{"formula": "aqueous species WF4(OH)2²⁻", "case": "spin-1 octahedral complex", "xc": "ωB97M-V/SMD//B3LYP-D4 with no outer waters", "smallest WBI between W and a bonded F atom": 0.46, "highest Wiberg bond index (WBI) between W and F": 0.49, "Wiberg index for the tungsten–hydroxide bond": 0.72}
{"formula": "zinc-blende SiGe", "sg": "F-43m, no. 216", "case": "selenium-for-silicon substitution (Se_Si), an ordered alloy, charge +1, spin 1/2, about Td symmetry, nucleus: Si with 4 Ge at 2.38 to 2.40 Å, 2.38 Å from the atom with the most spin, mean of 12 alike", "xc": "HSE06", "remark": "the isotropic part lacks core polarization", "isotropic part of the ²⁹Si hyperfine tensor [MHz]": 4.94, "silicon-29 dipolar hyperfine coupling constant (A∥ − A_iso)/2 [MHz]": 0.17}
{"formula": "4H-SiC", "sg": "P63mc", "case": "N on C's site next to a vacancy of C, on the hexagonal site of C and the quasi-cubic site of C, net spin 1 μB at charge +2 and 0 μB at charge +1", "xc": "DD-r2SCAN", "remark": "a lower electronic state was found; the pair isn't bound at some charges; such values missed their lab check", "PL band width W(0 K) for hole capture by the +1 state [eV]": 0.41}
{"formula": "otherwise clean (10-10) surface of β-Si3N4 at an adsorbed HBr coverage of 1.5 nm⁻²", "case": "surface unit cell of 1.32 nm²", "xc": "HSE06//r2SCAN+rVV10", "remark": "a rebuilt layer, which a real surface needn't reach", "energy of the highest occupied electronic state in the slab's upper half, with the vacuum level at zero [eV]": -5.92, "lowest empty level of the top half of the slab, measured from vacuum [eV]": -2.69}